Simulation summary

| Compound | Symmetry | Theory | Result |
|---|---|---|---|
| HfTaV2Si4 | Pmmm | PET-MAD-S 1.6 (machine-learned potential) | volume 14.7 Å³ per atom |
| sinoite (disilicon dinitride oxide) | - | LDA | calculated band gap 4.76 eV |